crystal & space group & system & method & remark & result \\
\hline
Sc3AlTe4Se2 & I41/amd & interstitial Cu & r²SCAN+rVV10 & in a cell of 40 atoms, may include the filling of a band & binding energy of one added Cu atom -0.08 eV \\
Rb6Cu3MnTa2Se4S8 & Fddd & - & r²SCAN & - & formation energy -1.08 eV/atom \\
Sc$_{9}$Hf$_{11}$C$_{4}$N$_{16}$ & #12 & (001) slab & the study of adsorption in HSE06+D4 (starting from r²SCAN's structures) & - & adsorption energy of H by HSE06+D4 0.33 eV \\
Ta3AuSnC2 & P2/m & - & GGA-PBEsol & - & net magnetic moment 0.00 μB/atom \\
Mg$_{12}$Zn$_{3}$GeSe$_{16}$ & #217 & - & HSEsol & - & theoretical band gap 2.20 eV \\
Nb$_{4}$PdPt$_{8}$Au$_{2}$ & #8 & - & r²SCAN & - & density 16.85 g/cm³; energy above competing phases 36 meV/atom; cohesive energy 6.08 eV/atom; states at Fermi level 0.52 per eV per atom \\
Cu$_{2}$MoO$_{4}$ & #125 & - & HSE06 & - & theoretical least direct gap 3.29 eV; theoretical band gap with spin-orbit coupling 3.24 eV; density 3.55 g/cm³; energy above competing phases 55 meV/atom \\
YThBeAl2Si3 & P3m1 & (0001) surface & r²SCAN & - & surface energy 0.91 J/m2 \\